Task: estimate the DFT (PBEsol) result for Sc2RuNi (Fm-3m, No. 225).
Answer: wavenumber of the lowest-lying optical phonon at the Brillouin zone centre (negative if imaginary) 161.9 1/cm, electron-phonon mass enhancement parameter λ 0.078 and mean free path le of conduction electrons at 300 K 28.69 nm

Q: What does DFT (PBEsol) give for rock-salt MgSe (Fm-3m)?
A: The εs is 17.5.

Task: estimate the r2SCAN+D4 result for NaAgO2 (C2/c, No. 15).
Answer: direction-averaged hole mass mh (harmonic mean) 2.533 mₑ

Task: estimate the DFT-LDA result for ordered Mn3In0.5Ga0.5C (Fm-3m, No. 225) (+2% [001] uniaxial strain).
Answer: electronic density of states near the Fermi level (within about 0.2 eV) 1.215 states/eV per atom, spin polarization P close to the Fermi level -38.21 % and maximum site-projected spin moment 2.508 μB